WMo3Se8 (P-6m2)
functional: PBE+D3(BJ)
cell parameter a: 3.279 Å
c-axis length: 25.48 Å

trigonal SnSi2C3 (P3m1)
functional: PBEsol
cell parameter a: 3.245 Å
c-axis length: 7.996 Å

monoclinic Hf2GeSiO8 (C2), zirconium incorporated on the hafnium sublattice (site 2 of 2), 1 out of 4
functional: PBE
cell parameter a: 6.832 Å
b lattice parameter: 10.61 Å
c-axis length: 4.831 Å
average bond length at the dopant site (8 nearest neighbors): 2.228 Å
relative change in volume per atom: 0.287 %

rhombohedral InZnScO4 (R3m), chlorine incorporated on the oxygen sublattice (next to 1 Sc and 3 Zn), 1 out of 16
functional: PBEsol
cell parameter a: 3.428 Å
c-axis length: 27.26 Å
average bond length at the dopant site (4 nearest neighbors): 2.446 Å
relative change in volume per atom: 4.782 %